DFT results

r²SCAN run on titanium nitride Ti2N (P42/mnm, no. 136), one I atom captured by the N monovacancy, I adjacent to 8 Ti and 3 N, with off-site displacement of host Ti (remark: not checked against measurements; the lowest interstitial has a host atom off its site, which may take a high barrier to reach; in the undisturbed crystal it would dissolve less, bind to vacancies more strongly and perhaps move faster; the small cell strains the interstitial, raising its energy) finished: binding energy of interstitial I to the vacancy (positive if they attract, without zero-point energy) = 1.20 eV, binding energy of interstitial I to the vacancy (positive if they attract, with zero-point energy) = 1.20 eV
r²SCAN run on Pt (Fm-3m), I trapped at a vacancy, I next to 12 Pt (remark: not checked against measurements; run without spin, though r2SCAN would give the crystal moments; the small cell strains the interstitial, raising its energy) finished: binding energy of interstitial I to the vacancy (positive if they attract, without zero-point energy) = 5.47 eV, binding energy of interstitial I to the vacancy (positive if they attract, with zero-point energy) = 5.49 eV
RPBE on rescaled r2SCAN geometries run on iridium oxide IrO2 (P42/mnm, no. 136), one I atom captured by the Ir monovacancy, I adjacent to 6 O (remark: not checked against measurements; the small cell strains the interstitial, raising its energy) finished: binding energy of interstitial I to the vacancy (positive if they attract, without zero-point energy) = 6.99 eV, binding energy of interstitial I to the vacancy (positive if they attract, with zero-point energy from r2SCAN) = 7.00 eV